compound; space group; system; theory; remark; surface formation energy [J/m2]
Ba2Sr2P2O; I4/mmm; (100) surface, 4.8 Å film; sX-LDA; doubtful: it includes the strain energy of another functional's geometry; 0.6
orthorhombic YAuSi(001); Pnma; 3.9 Å film; DFT-HSE06; doubtful: it includes the strain energy of another functional's geometry; 1.5